We ran ωB97M-V/C-PCM//B3LYP-D4 on the wet-chemical oxidation of the silicon–tin bond in SiF3–SnH3 (SiGeSn cluster model) by aqueous peracetic acid (3 further explicit waters, etchant at 1 mol/L, multistep oxidation) (remark: this method missed its lab check) and found that its Gibbs energy change ΔG for forming the prereaction complex from the separated reactants at 25 °C is 34.6 kJ/mol, its ΔG_TS1 vs. isolated reactants (Si–O bond making plus 2 H transfers, T = 25 °C) is 45.5 kJ/mol, its free energy ΔG of the reaction intermediate referenced to infinitely separated reactants (adduct, 25 °C) is 35.1 kJ/mol, its Gibbs energy of the second transition state relative to the separated reactants (Sn-O forms, Si-Sn breaks, O-O breaks and 2 H transfers, 25 °C) is 56.7 kJ/mol and its ΔG of the product complex vs. separated reactants (25 °C) is -466.7 kJ/mol.

We ran r²SCAN on r²SCAN+rVV10 geometries on a surface N atom (bonded to 2 H and Si, and to Hf of the adsorbate; donating 2 H bonds to N; level with the adsorbate-free surface's top heavy atom) beside intact adsorbed HfI4 on β-Si3N4(0001) surface with 6.0 NH2 and 6.0 NH groups per nm² (coverage 0.67 per nm²) and found that its Bader charge on N in the ground state is -1.69 e and its net Bader charge of the core-ionized nitrogen atom, core-hole charge included is -1.49 e.